Calculated properties

DD-PBE0 on HSE06 geometries predicts that the (Ge_Y + v_O) complex in bixbyite Y2O3 (charge 0, spin 1/2, on the Y site with 6 O at a mean 2.28 Å, about C1 symmetry, nucleus: Y with 5 O at 2.17 to 2.31 Å, 3.71 Å from the atom with the most spin) (remark: this charge is never the stable one; the isotropic part lacks core polarization) has a ⁸⁹Y isotropic hyperfine coupling constant of -22.2 MHz and an anisotropic ⁸⁹Y hyperfine parameter b (A∥ = a + 2b) of -2.73 MHz.